Calculated properties

At the SevenNet-0 (machine-learned potential) level, ZrPtAl in P-62m (remark: without LO-TO splitting) shows a maximum zone-center phonon frequency (no LO-TO splitting) of 276 cm^-1.

At the PBEsol level, trirutile MgTa₂O₆ (+3% (001) biaxial strain, out-of-plane dimension fixed) (remark: without LO-TO splitting) shows a maximum zone-center phonon frequency (no LO-TO splitting) of 823 cm^-1.